a free-standing (101) film of 8 cation layers cut from polar orthorhombic (Pca21) ZrO2, polar axis c, with 1 × (O replaced by 2 Cl) on each face per 37 Å² cell, faces named by its polarization as cut
functional: r²SCAN+rVV10
remark: not checked against measurements; the film left that phase as it relaxed, and what it became depends on the search
average bond length in cation layer 1 from the positive polar surface: 2.173 Å
average bond length in cation layer 2 from the positive polar surface: 2.138 Å
average bond length in cation layer 3 from the positive polar surface: 2.145 Å
average bond length in cation layer 4 from the positive polar surface: 2.144 Å
average bond length in cation layer 5 from the positive polar surface: 2.144 Å
average bond length in cation layer 6 from the positive polar surface: 2.145 Å

a-InGaZnO4 at a low density of 5.53 g/cm³, O atom (bonded to 2 Ga and 1 Zn; 2.42 Å from the defect) at an O vacancy (charge 0; the missing O was bonded to 1 Ga and 2 Zn; nearest metals Ga at 1.4 Å, Zn at 1.8 Å, Ga at 2.9 Å, Zn at 3.1 Å and Ga at 3.8 Å)
functional: r²SCAN
remark: such values missed their lab check; a learned potential made the glass
¹⁷O quadrupolar coupling constant C_Q: 4.13 MHz
EFG asymmetry parameter η: 0.81

wz-GaN:Mg,Si with 16.7% Mg and 16.7% Si as percentages of all cation sites, (0001) film at 0% biaxial strain, one quasi-random Ga32Mg8Si8N48 cell
functional: r²SCAN+rVV10
mean atomic charge of Ga from Bader analysis: 1.66 e
mean atomic charge of Mg from Bader analysis: 1.70 e
mean atomic charge of Si from Bader analysis: 3.14 e
mean atomic charge of N from Bader analysis: -1.91 e

amorphous gallium-zinc oxide (5:1 Ga:Zn), Ga atom (bonded to 4 O; 3.06 Å from the defect) at interstitial H (charge -1; as a hydroxyl; nearest metals Zn at 2.4 Å, Ga at 2.4 Å, Ga at 2.9 Å, Ga at 3.1 Å and Ga at 3.6 Å)
functional: HSE06 on r²SCAN geometries
remark: such values missed their lab check; a learned potential made the glass; metals trap two of the electrons, and in HSE06 such forms are almost never as stable as charge +1; includes a lasting rearrangement of the glass
C_Q (e²qQ/h) of ⁷¹Ga: 21.3 MHz

reaction HfCl2(OH)2(g) + e⁻ → HfCl(OH)2⁺(g) + Cl(g) + 2e⁻
functional: B2GP-PLYP-D3(BJ)//ωB97X-D3(BJ)
remark: not checked against measurements
thermochemical threshold Eth(0 K): 12.22 eV

a single Ru adatom on Si(111), with one F on each top Si atom
functional: r²SCAN+rVV10
remark: an idealized termination
shortest distance to an Si atom at the transition state of the lowest-barrier hop: 2.17 Å
perpendicular height at the transition state for the most favourable hop, referenced to the clean surface's highest atom: -0.44 Å
absolute Hirshfeld spin moment of the adatom at the saddle point of the easiest hop: 1.12 μ_B

the gas-phase dissociation HfOI2⁺ → HfI2 + O⁺
functional: ωB97M-V//ωB97X-D3(BJ)
remark: not checked against measurements; spin-contaminated
dissociation energy at 0 K: 11.69 eV

Al2Me6 adsorbed on α-cristobalite SiO2(101) with 4.9 single silanols per nm², coverage 0.61 per nm², intact
functional: r²SCAN+rVV10
remark: partly dissociated, with a bond stretched by over 18%
shortest adsorbate–surface Al–O distance: 1.96 Å
largest adsorption-induced change in Al-C bond length: 2.937 Å

amorphous In-Ga-Zn oxide (In:Ga:Zn = 2:3:1), O atom (bonded to 1 In and 2 Ga at 1.80 to 2.19 Å), defect-free, quenched sample 1
functional: r²SCAN
remark: such values missed their lab check; a learned potential made the glass
¹⁷O quadrupolar coupling constant C_Q: 4.37 MHz
EFG asymmetry parameter η: 0.53

reaction Rh(acac)(cod)* → Rh(cyclo[CH2CH2CHCHCH2CHCHCH])(acac)* + H* on Rh(111) precovered with 10.2 Si per nm², 1.57 nm² cell, acac: acetylacetonate, cod: 1,5-cyclooctadiene
functional: rev-vdW-DF2
remark: this method missed its lab check on clean surfaces' barriers; the barrier may be far too high, as the path may not begin at the reactant's lowest pose; the surface itself rearranges; only an estimate, as no saddle converged
apparent activation energy relative to the gas-phase reactant: -2.35 eV

reaction of adsorbed cyclo[CCH(O)CH2CH2CHCH] with adsorbed O to adsorbed cyclo[CCH(O)CH2CHCHCH] and OH on Ru(10-11)
functional: rev-vdW-DF2
remark: this method missed its lab check
ETS − EIS, with the reactants adsorbed separately as the initial state: 1.45 eV

V_O with 2 added Cl near the a-HfO2/a-In2O3 interface, 0.6 Å into the amorphous In2O3 from interface 1
functional: HSE
remark: one site in one model; the glass itself may hold the carrier; includes a wider rearrangement of the stack; this method missed its lab check
(+2/0) charge transition level above the a-In2O3 VBM: 1.20 eV

a single Mo adatom on Al(111)
functional: transition-state theory on RPBE with r²SCAN+rVV10's prefactor
remark: the same calculation in r2SCAN+rVV10 missed its lab check on barriers; a lower route may have been missed; a lower site may have been missed; functionals disagree on its spin
jump rate per path along the easiest diffusion direction at 25 °C: 5.7e+08 s⁻¹
jump rate per path along the easiest diffusion direction at 100 °C: 3.3e+09 s⁻¹
jump rate per path along the easiest diffusion direction at 250 °C: 2.4e+10 s⁻¹
jump rate per path along the easiest diffusion direction at 400 °C: 7.2e+10 s⁻¹

alpha-GaN, pair made of substitutional B on the Ga site and substitutional As on the N site, charge 0, atom: B with 3 N at 1.63 to 1.65 Å and 1 As at 2.02 Å, part of the defect
functional: PBEsol ΔSCF on r²SCAN geometries
remark: such values missed their lab check, which had only other elements
B 1s binding energy minus that of boron substituting for gallium in charge state 0: -0.75 eV

gaseous SiF3(OSiMe3), name: trifluoro(trimethylsiloxy)silane
functional: B2GP-PLYP-D3(BJ)//ωB97X-D3(BJ)
remark: not checked against measurements; the ion is at best metastable; a dipole-bound anion wouldn't show in this basis
electron affinity (adiabatic): -0.75 eV

amorphous Al2O3 with 7.2×10¹⁴ OH/cm², reaction O-H* + AlMe2(OiPr) → O-AlMe(OiPr)* + CH4 (AlMe2(OiPr) = isopropoxodimethylaluminium) at a full inhibitor layer of (dimethylamino)trimethylsilane (bound by SiMe3(NMe2) + H* → SiC3H9* + C2H7N; 2.7 per nm²), 1.11 nm² cell, gas at 10 Pa
functional: transition-state theory on r²SCAN+rVV10
remark: not checked against measurements; one patch of a glass that a learned potential made; the slab has a lower form; with estimated vibrations
log10 of the pre-exponential factor for the reaction from the adsorbed state in s⁻¹ at 250 °C: 13.1
log10 k_fwd (k_fwd in s⁻¹, adsorbed reactant) at 250 °C: 1.5

SiF adsorbate on CoSi2(111), Si-terminated
functional: rev-vdW-DF2
q_Bader(ads): 0.16 e
ΔΦ upon adsorption (1 adsorbate per 1.12 nm²): 0.11 eV
top harmonic vibrational frequency of the adsorbed species: 824 1/cm

4H-SiC, B interstitial, 4H polytype, charge +1, no free-carrier scattering, averaged over directions
functional: r²SCAN + T-matrix and Boltzmann transport
remark: this method missed its lab check on dopants that give free carriers; the defect's scattering is probably a little low
defect concentration for a 10% reduction in lattice thermal conductivity at 300 K: 1e+19 cm^-3
defect concentration for a 50% reduction in lattice thermal conductivity at 300 K: 2.5e+20 cm^-3

Ta on Mo's site in free-standing monolayer MoS2 (2H) under 2% biaxial tension
functional: HSE
remark: not checked against measurements
neutral-defect formation energy versus bcc Ta and bcc Mo: -0.63 eV

the aqueous equilibrium [Cr(H2O)6]³⁺ + NH2OH ⇌ [Cr(NH2OH)(H2O)5]³⁺ + H2O, ligand, in any protonation state: hydroxylamine
functional: ωB97M-V/SMD//B3LYP-D4 with no outer waters
remark: this method missed its lab check; the method's mean absolute error on like measurements is 8.1 log units
log K for binding at 25 °C: 6.8
standard free energy of reaction (ΔG°_r, 25 °C): -38.9 kJ/mol

VN in P-6m2, no. 187, vacancy-mediated Co diffusion, on N's site, paired with a vacancy of N
functional: optB86b-vdW on r²SCAN geometries
remark: not checked against measurements
Eb(solute–vacancy), with Eb > 0 for attraction: 1.07 eV

reaction Ru(tmm)(CO)3(g) + 3 [AlH(CH3)2]2(g) → RuAl6(s) + CH3C(CH2)CH3(g) + 3 CO(g) + 2 H2(g) + 12 CH3(g), tmm: trimethylenemethane
functional: optB88-vdW//rev-vdW-DF2
remark: this method missed its lab check, putting depositions too far uphill
electronic contribution to the reaction energy: 22.87 eV
Gibbs reaction energy at 200 °C, all gases at 1 bar each: 12.47 eV
Gibbs reaction energy at 300 °C, all gases at 1 bar each: 10.56 eV
Gibbs reaction energy at 400 °C, all gases at 1 bar each: 8.67 eV

the (10-11)[1-210] symmetric tilt grain boundary in hcp Hf
functional: r²SCAN
minimum Hf–Hf separation: 2.97 Å

1,2,4-triazole adsorbed on W(110), with half a layer of O in threefold hollows (2×1), coverage 0.88 per nm², intact
functional: r²SCAN+rVV10
remark: at best metastable, as a reacted form is lower in r2SCAN+rVV10
shortest adsorbate–surface N–W distance: 2.25 Å
shortest hydrogen bond donated by the adsorbate's N-H group, H···O distance: 1.83 Å
largest adsorption-induced change in N-H bond length: 0.019 Å
largest adsorption-induced change in C-N bond length: -0.017 Å
largest N-N bond length change, adsorbed minus free molecule: 0.005 Å

aluminum monovacancy on the mixed aluminum–rhodium termination of CsCl-type RhAl(110), ideal cut
functional: r²SCAN + transition-state theory with r²SCAN vibrations
remark: this method missed its lab check on pure metals' adatoms
log10 of the defect diffusion coefficient along [001] in cm²/s at 300 °C: -13.1
decimal logarithm of the thickness-weighted surface mass diffusivity δD in cm³/s at 100 °C, [001] direction, in the stoichiometric crystal: -51.4
decimal logarithm of the thickness-weighted surface mass diffusivity δD in cm³/s at 300 °C, [001] direction, in the stoichiometric crystal: -36.8
decimal logarithm of the thickness-weighted surface mass diffusivity δD in cm³/s at 400 °C, [001] direction, in the stoichiometric crystal: -32.7

non-crystalline In–Ga–Zn oxide with [In]:[Ga]:[Zn] = 2:1:1, In atom (bonded to 5 O; to 6 O without the defect; 2.39 Å from the defect) at an O vacancy (charge 0; the missing O was bonded to 4 In; nearest metals In at 1.7 Å, In at 1.9 Å, In at 2.4 Å, In at 2.7 Å and In at 3.6 Å)
functional: HSE06 on r²SCAN geometries
remark: such values missed their lab check, which had only other elements; a learned potential made the glass; the sign means little, as η is near 1
¹¹⁵In quadrupolar coupling constant C_Q: 342 MHz

rutile GeO2 in P4_2/mnm, no. 136, Ru interstitial
functional: DD-RSH-CAM
remark: a lower state may be missing; less sure for a partly filled d or f shell; the host's gap may be too wide; this method missed its lab check
trap level Et − Ev (4+/3+): 1.47 eV
trap depth Ec − Et (4+/3+): 3.76 eV
trap level Et − Ev (3+/2+): 2.60 eV
trap depth Ec − Et (3+/2+): 2.63 eV
trap level Et − Ev (2+/+): 4.98 eV
trap depth Ec − Et (2+/+): 0.25 eV

gaseous CoEt(CO)3, name: tricarbonyl(ethyl)cobalt
functional: ωB97M-V//ωB97X-D3(BJ)
remark: not checked against measurements; the double hybrid and the other functionals disagree
first vertical ionization energy: 7.57 eV
IE_ad: 6.80 eV
adiabatic electron affinity (anion optimises to a rearranged structure): 1.22 eV

TaSi2 in P6_222, no. 180, vacancy on the Si sublattice
functional: r²SCAN
defect relaxation volume (243-site supercell): -1.2 Å3
shortest vacancy–Si distance: 2.45 Å

amorphous In-Ga oxide (In:Ga = 3:1), O atom (bonded to 3 In and 1 Ga; to 2 In and 1 Ga without the defect; 3.52 Å from the defect) at interstitial H (charge -1; as a hydroxyl; nearest metals In at 2.7 Å, In at 2.7 Å, In at 2.7 Å, Ga at 2.8 Å and In at 3.2 Å)
functional: LAK on r²SCAN geometries
remark: such values missed their lab check; a learned potential made the glass; metals trap two of the electrons, and in HSE06 such forms are almost never as stable as charge +1; includes a lasting rearrangement of the glass
¹⁷O quadrupolar coupling constant C_Q: -3.87 MHz

the gas-phase dissociative electron attachment e⁻ + WCl3 → WCl2⁻ + Cl
functional: B2GP-PLYP-D3(BJ)//ωB97X-D3(BJ)
remark: not checked against measurements; a ground state's spin is unsure
thermochemical threshold Eth(0 K): 2.47 eV

F⁻ attack on a Si(OSiH3)2(OH)-OH cluster representing SiO2 with Si–O bond rupture in aqueous medium, 3 further explicit waters, etchant at 1 mol/L, associative path
functional: r²SCAN-D4/SMD//B3LYP-D4
remark: this method missed its lab check
reactant-complex free energy at 25 °C, referenced to the free reactants: 7.8 kJ/mol
ΔG of TS1 for Si-F bond formation at 25 °C with respect to the separate reactants: 30.9 kJ/mol
G(adduct intermediate) − G(separated reactants) at 25 °C: 22.1 kJ/mol
Gibbs energy change from the separated reactants to transition state 2 (Si–O bond scission accompanied by 2 hydrogen transfers) at 25 °C: 76.3 kJ/mol
G_rel of the product complex (25 °C, reference: infinitely separated reactants): 18.3 kJ/mol